Simulation summary

wurtzite gallium(III) nitride, (Li_{Ga}–Si_{Ga}) defect complex, charge +1, spin 1, about C1 symmetry, nucleus: Ga with 4 N at 1.92 to 1.95 Å, 1.95 Å from the atom with the most spin | DD-PBE0 on HSE06 geometries (remark: the isotropic part lacks core polarization) | gallium-69 contact hyperfine constant: -50.1 MHz | axial hyperfine coupling constant b of ⁶⁹Ga (with A∥ = a + 2b): 0.89 MHz